Computed values

BaSrCaB2O6 in Cm; HSE06; calculated direct band gap: 5.624 eV
KZrSbO5 in C2/c; HSE06; calculated direct band gap: 3.652 eV
tantalum niobium bismuth oxide (TaNbBi2O10) in Amm2; HISS; calculated direct band gap: 4.201 eV; Hill shear modulus: 24.75 GPa; Hill-averaged Young's modulus: 67.20 GPa; ν (Hill average): 0.358; polycrystalline P-wave velocity: 4.432 km/s; polycrystalline shear wave velocity: 2.086 km/s
arsenopyrite-type FeSbS; mBJ; calculated direct band gap: 1.013 eV
NbRhSn half-Heusler, +1.5% uniaxial deformation along [111], cell otherwise fixed; GLLB-SC; calculated direct band gap: 1.332 eV
Ca6S5Se in C2/m, at 4 gigapascals; PBEsol; calculated direct band gap: 2.640 eV
Ti2CN4 in P-3m1; LDA; calculated direct band gap: 1.331 eV
CsAgMgTe2 in I-4m2, on the lattice of CsAgCdTe2; HSE06; calculated direct band gap: 2.458 eV
C in Fd-3m, (110) biaxial strain, ε∥ = +3%, ε⊥ = 0; HSE06; calculated direct band gap: 6.199 eV [lab value: unstrained C (diamond, Fd-3m): smallest direct gap = 7.3 eV (Γ25'v to Γ15c)]
AcBr2I in Cmcm, +3% uniaxial strain along [010], other dimensions held; HSE06; calculated direct band gap: 3.978 eV
tin silicide (Sn2Si3) in Imm2, at 6 gigapascals; HISS (remark: doubtful); calculated direct band gap: 0.220 eV
K2HfCl2I4 in C2/m, under uniaxial strain of -2.4% in the [001] direction; evGW@r²SCAN; calculated direct band gap: 4.951 eV